compound & space group & system & theory & remark & result \\
\hline
C1 Hf5 N5 Ti1 & Pm & neutral N vacancy (V(N)) (site 3 of 5), 24-atom cell & r²SCAN & - & mean radial shift ⟨Δr⟩ of the defect's first neighbours (negative if inward) 0.054 Å; largest host-atom relaxation distance 0.110 Å \\
Mg3Cd2ZnS6 & P3m1 & Ga substituting for Zn, 1 in 4 & r²SCAN & doubtful: the moment doesn't fit the electron count, so bands are partly filled on this k-mesh & calculated largest energy gap near the Fermi level 1.490 eV; calculated HOMO-LUMO energy gap ΔEHL 0.000 eV \\
CeCo2P2 & I4/mmm & neutral Co vacancy, 25-atom cell, from the pure elements & PET-OMat-S (machine-learned potential) & - & defect formation enthalpy ΔHf 0.80 eV \\
yttrium(III) bromide & - & neutral Br-on-Y antisite (Br(Y)) in a sheet, 32-atom cell & MS1 & - & E_vac − E_CBM 6.61 eV \\
Ge3 Se1 Te2 & P3m1 & P incorporated on the Se sublattice (P(Se)), 1 in 4 & optB86b-vdW & doubtful: it includes the strain energy of another functional's geometry & substitutional energy 1.01 eV \\
FrLuSe2 & R-3m & - & PET-MAD-S 1.6+D3(BJ) (machine-learned potential) & - & lowest zone-centre optic mode frequency (negative when imaginary) 34.98 cm-1 \\
Fe1 Ge1 Mn1 & Pmmn & Co incorporated on the Fe sublattice (Co(Fe)), 1 in 8 & r²SCAN & - & substitutional energy 0.05 eV \\
Ca1 Zn11 & I4_1/amd & Mg incorporated on the Zn sublattice (Mg(Zn)) (site 1 of 3), 1 in 22 & r2SCAN-L & doubtful: it includes the strain energy of another functional's geometry & substitutional energy -0.39 eV \\